First-principles data

Ca2Sr2Sb2O in Imm2, neutral O vacancy (VO), pure-element reservoirs, 35-atom supercell / DFT (PBEsol) / energy of formation: 6.2 eV
InSn in C2/m, (010) surface, 6.6 Å film / DFT (PBEsol) / surface formation energy: 0.4 J/m^2
(11-20) GaInNSb surface in R3m, 3.9 Å slab / DFT-LDA / CBM depth below vacuum: 3.6 eV
Sn4S7Te in R3m, Bi substituting for Sn (next to 6 S), 1 in 8 / revPBE+D3(BJ) (remark: doubtful: it includes the strain energy of another functional's geometry) / ΔE_sub: 1.3 eV
HgS (mercury(II) sulfide), (110) slab, around 12 angstroms thick, outermost sulfur swapped out for selenium / HSE06@PBE / computed Eg: 1.0 eV
NbW2MoS8 in P3m1, neutral S vacancy (site 8 of 8), 36-atom cell / PBE+rVV10L (remark: doubtful) / near-Fermi-level density of states (DOS, window half-width ≈ 0.4 eV): 0.238 states/eV per atom
SiCO4 in C2221 / PBE+D3(BJ) / computed Eg: 6.7 eV
MoWTaP3 in P3m1, neutral W-on-Ta antisite defect (WTa), pure-element reservoirs, 24-atom supercell / DFT (PBE) / energy of formation: 1.0 eV
Ga2AlBN4 in Amm2 / DFT (PBEsol) / ΔEf: -0.8 eV atom⁻¹
ordered YSc0.5Al0.5N2 in I4/mmm / hybrid DFT (HSE06) / computed Eg: 1.5 eV
MoRu in P-6m2, (11-20) surface, 5.5 Å film / PET-OMat-S (machine-learned potential) / surface formation energy: 2.6 J/m^2
SnSi3 in Fmm2, (010) surface, 19.3 Å film, hydrogen-capped / DFT (r2SCAN) / surface energy γ relative to the bulk crystal and gas-phase H2: 0.320 J/m^2